First-principles data

Formula & Space group & Method & Result \\
\hline
H$_{6}$IrNaYb & F$\bar{4}$3m & r2SCAN meta-GGA & formation energy per atom -0.6 eV per atom \\
AlAuTe$_{2}$ & Cc & r2SCAN+rVV10 & hole eff. mass (4° from a) 0.17 m_e; b-axis hole mass m$_{h}$,b 0.50 m_e; effective mass of holes at 4° to the ab-plane normal 1.6 m_e \\
BrGaSe & Pmn2$_{1}$ & r2SCAN with spin–orbit coupling & spin splitting of the valence band 11 meV; linear spin-splitting coefficient for holes 0.33 eV Å; spin splitting Δ$_{CB}$ 0.00 meV; coefficient α of the linear-in-k spin splitting in the conduction band 0.17 eV Å \\
Ba$_{2}$Np$_{2}$O$_{7}$ & Imma & r2SCAN+U & formation energy per atom -3.3 eV per atom \\
CrNb$_{4}$Ru$_{3}$ & P4/mmm & r2SCAN meta-GGA & average imaginary part of the interband relative permittivity (800–2500 nm) 45 \\
CaNiSe$_{3}$Y & C2/m & HSE06 hybrid DFT & magnitude of the largest Ni magnetic moment within atomic spheres 0.93 μB \\
ZrTi4Zn & P4/mmm & r2SCAN meta-GGA & small-sphere absorption in water over the 400–700 nm range 15 μm²/μm³; small-sphere absorption in water over the 700–1350 nm range 4.4 μm²/μm³ \\
Ge$_{6}$LaRu$_{4}$ & I$\bar{4}$2m & r2SCAN meta-GGA & R at λ = 450 nm 49 %; R at λ = 550 nm 49 %; R at λ = 633 nm 45 %; R at λ = 650 nm 45 % \\
AgCdCl$_{6}$Y & P$\bar{3}$1c & r2SCAN+rVV10 & energy above the convex hull 22 meV/atom; cohesive energy (E$_{coh}$) 3.66 eV per atom; D$_{calc}$ 3.79 g/cm^3 \\
Pd$_{7}$Sb$_{2}$Zn & I4/mmm & r2SCAN meta-GGA & number of electrons in occupied 5p states per Sb atom 3.2; normalized first moment of the occupied Sb 5p projected density of states about E$_{F}$ -4.16 eV \\
La2Cr2Si2N & C2/m & r2SCAN meta-GGA & mean local plus induced spin moment per Cr atom 2.76 μB \\
CaHf$_{2}$O$_{8}$Te & Cmmm & r2SCAN meta-GGA & number of electrons in occupied 5d states per Hf atom 1.7; DOS-weighted average of E − E$_{VBM}$ over occupied Hf 5d states -3.19 eV; number of electrons in occupied 5s states per Te atom 0.7; DOS-weighted average of E − E$_{VBM}$ over occupied Te 5s states -9.60 eV; number of electrons in occupied 5p states per Te atom 1.2; DOS-weighted average of E − E$_{VBM}$ over occupied Te 5p states -5.72 eV \\
Br$_{4}$CdCsLi & P2$_{1}$/m & r2SCAN+rVV10 & theoretical E$_{gap}$ 3.5 eV \\
Co$_{2}$NbTa$_{3}$ & Fmm2 & r2SCAN meta-GGA & C11 387 GPa; C12 140 GPa; C13 157 GPa; C22 324 GPa; C23 225 GPa; C33 316 GPa \\
C$_{8}$Cs$_{4}$N$_{8}$S$_{8}$U & P4/n & r2SCAN+rVV10 & mean Cs Bader volume 38.5 Å3; mean U Bader volume 16.5 Å3; mean C Bader volume 11.4 Å3; mean N Bader volume 18.2 Å3; mean S Bader volume 32.7 Å3 \\
Ba$_{2}$HfO$_{6}$Pd & Fm$\bar{3}$m & r2SCAN meta-GGA & bandgap pressure coefficient α$_{P}$ 26.2 meV/GPa; theoretical volume deformation potential of the band gap a$_{V}$ -4.40 eV; theoretical dE_g^dir/d ln V -4.40 eV; modulus of hydrostatic compression 168 GPa \\